Simulation summary

crystal	system	method	remark	result
NH3* + Cl* → NH2* + HCl* step on the (001) facet of the η2 phase of CuAl with Al/Cu termination, Miller indices referred to axes b < c < a	-	RPBE//rev-vdW-DF2	not checked against measurements	reaction energy for separately adsorbed reactants and products 1.42 eV
splitting of Si3H8* into SiH3SiH2* and SiH3* on the silicon-terminated (111) face of NiSi2 already carrying 8.7 adsorbed chlorine atoms per square nanometer	supercell area of 1.15 nm²	r2SCAN+rVV10//rev-vdW-DF2	not checked against measurements; the surface itself rearranges; the layer rearranges into a higher form than its reference, and a lower one may exist; an adsorbed state may be short-lived	reaction energy for separately adsorbed reactants and products 1.43 eV
hydroxylated α-Al2O3(1-102), with 4.1 terminal OH and 4.1 bridging OH per nm²	etch step HBr(g) → Br (on 1 Al) + H (on 1 O) (HBr splitting its H-Br bond, starting over Al and O), 1.22 nm² cell	r2SCAN+rVV10	not checked against measurements	E_rxn (product minus isolated reactants) -1.78 eV
the reaction Al(CH3)3* → Al(CH3)2* + CH3* on Al/Co-terminated CoAl(110) precovered with 6.6 Cl per nm²	0.91 nm² cell	rev-vdW-DF2	this method puts whole depositions too far uphill	reaction energy for separately adsorbed reactants and products -0.62 eV